{"formula": "CsAgO2", "sg": "Cmcm", "xc": "r²SCAN", "mean Cs Bader volume [Å^3]": 36.6, "mean Ag Bader volume [Å^3]": 19.4, "mean O Bader volume [Å^3]": 16.6}
{"formula": "AsBaMgPSr", "sg": "Cmc21, no. 36", "xc": "r2SCAN+rVV10", "E(VB) − E(VB−1) [eV]": 0.18}
{"formula": "C16H14N4O2S", "sg": "P-1", "xc": "r2SCAN+rVV10", "calculated band gap [eV]": 2.9}
{"formula": "CrGeO6Pt", "sg": "P42nm, no. 102", "xc": "r2SCAN + SOC", "platinum orbital moment m_orb for S ∥ c [μB]": 0.000, "chromium orbital moment m_orb for S ∥ c [μB]": -0.041, "orbital moment of Pt for a-axis magnetisation [μB]": 0.006, "orbital moment of Cr for a-axis magnetisation [μB]": -0.037}